DFT (r2SCAN) gives orthorhombic In3O2F5 (space group Pnma, orthorhombic) (temperature: 300 K) a lattice thermal conductivity of 3.0 W/(m K), an isotopically pure lattice thermal conductivity of 3.1 W/(m K), a lattice thermal conductivity in 100 nm grains of 2.6 W/(m K), a lattice thermal diffusivity of 1.0 mm²/s, an isochoric heat capacity of 2.95 MJ/(m³ K) and a heat capacity weighted anharmonic linewidth percent of frequency of 3.4.